Simulation summary

Compound, Space group, experimental value, Functional, Remark, Result
La2Si2O7, C2/m, -, r²SCAN, -, electron band mass 0.73 m₀
CaHfO3, R-3, -, r²SCAN, -, C11 274 GPa; C12 133 GPa; C13 80.4 GPa; C33 185 GPa; C44 60.5 GPa; C14 8.9 GPa
V6RuIr, Amm2, -, r²SCAN, -, Fermi-level density of states g(EF) in the presence of SOC 0.58 per eV per atom; cohesion energy calculated with SO coupling 5.45 eV atom⁻¹
Mn3Pd12Zn, P4/mmm, -, r²SCAN, -, E_form -0.35 eV atom⁻¹
beta-Ta, P4_2/mnm, Ta (Im-3m): cohesive energy 8.105 eV per atom, r²SCAN, -, Fermi-level density of states g(EF) in the presence of SOC 0.71 per eV per atom; cohesion energy calculated with SO coupling 7.53 eV atom⁻¹
ZrTiMoIr, F-43m, -, r²SCAN, "metallic, and in good metals electrons carry most of the heat", electronic thermal conductivity LσT at 300 K (Wiedemann–Franz) 31 W m⁻¹ K⁻¹; ratio of bulk to shear moduli (K/G) 2.38; longitudinal sound velocity 5.40 km/s; transverse speed of sound 2.80 km/s; mean sound velocity vm 3.13 km/s; Debye temperature (ΘD) 367 K; minimum lattice thermal conductivity κ_min 0.94 W m⁻¹ K⁻¹
LaIr2SnSb, P4/nmm, -, r²SCAN, -, reflectance dip wavelength 580 nm; reflectance at the dip minimum 40 %
Ca5Ge2N6, C2/c, -, r²SCAN, -, hole effective mass mh* at 20° from [100] 0.91 m₀; m*h (12° off [101]) 2.1 m₀; mh* (∥ b) 11 m₀